Simulation summary

At the r2SCAN level, La<sub>Ta</sub> in TaC (Fm-3m) shows a QTAIM atomic charge q(La) of 1.45 e, a La site moment, m(La) of 0 μ_B, a relaxation volume ΔV<sub>rel</sub> of 13.9 Å3 and a closest La-C contact of 2.40 angstrom. According to r2SCAN, Mg on Al's site next to interstitial H in rhombohedral LaAlO3 (R-3c) (charge 0) has a Bader charge of one La atom 2.8 Å from the defect center of 2.13 e, a Bader charge of one La atom 2.9 Å from the defect center of 2.13 e, a Bader charge of one Al atom 3.2 Å from the defect center of 2.52 e, a Bader charge of one La atom 3.2 Å from the defect center of 2.16 e, a Bader charge of one O atom 3.3 Å from the defect center of -1.56 e and a Bader charge of one O atom 3.6 Å from the defect center of -1.56 e. According to r2SCAN, lanthanum interstitial in amorphous TiB<sub>2</sub> (initially placed in the largest voids and relaxed, averaged over sites) (remark: a learned potential made the glass) has a Bader charge of La at the transition state of the easiest hop of 1.09 e, a volume of the Bader basin of La at the easiest hop's saddle of 19.0 Å3, a magnetic moment of La at the saddle point of the lowest-barrier hop of 0 μ_B and a d<sub>min</sub>(La–X), X = any atom, at the lowest-energy-barrier saddle point of 2.46 angstrom. According to r2SCAN, vacancy-mediated lanthanum diffusion in RuTi (Pm-3m) (La substituting for Ru together with an Ru vacancy as the initial state, whose lowest-energy solute-vacancy complex places La on an Ti site) (remark: a structure wasn't relaxed in its final electronic state) has a Bader charge on La in the most stable configuration of 0.76 e, a magnetic moment of La in the lowest-energy state of 0.08 μ_B, a relaxation volume Ω<sub>rel</sub> of the lowest-energy state of 11.8 Å3, a shortest La-Ti distance in the lowest-energy state of 2.67 angstrom and a shortest La-Ru distance in the lowest-energy state of 2.69 angstrom.